Computed values

Crystal	Space group	Theory	Result
Y2ScPd	P4/mmm	r2SCAN	unscreened plasma energy of free electrons 3.46 eV; least unscreened plasma energy over polarisations 2.84 eV; lowest plasmon 11.72 eV; plasmonic quality −ε1/ε2 at 633 nm 0.40; sunlight absorbed by an opaque piece 44 %; daylight through a 10 nm film 37 %
Cr1 Ge2 Ni9	No. 123	r2SCAN	unscreened plasma energy of free electrons 2.27 eV; least unscreened plasma energy over polarisations 1.97 eV; lowest plasmon 17.45 eV; plasmonic quality −ε1/ε2 at 633 nm 0.47; sunlight absorbed by an opaque piece 34 %; daylight through a 10 nm film 18 %
Ba2Pt6GaAs	R-3m	r2SCAN	unscreened plasma energy of free electrons 2.43 eV; least unscreened plasma energy over polarisations 1.32 eV; lowest plasmon 11.43 eV; sunlight absorbed by an opaque piece 48 %; daylight through a 10 nm film 27 %; width of hyperbolic range 0.00 eV
Ge1 Rh4 Zn2 Zr1	No. 123	r2SCAN	unscreened plasma energy of free electrons 3.21 eV; least unscreened plasma energy over polarisations 2.90 eV; lowest plasmon 17.28 eV; sunlight absorbed by an opaque piece 46 %; daylight through a 10 nm film 17 %; width of hyperbolic range 0.00 eV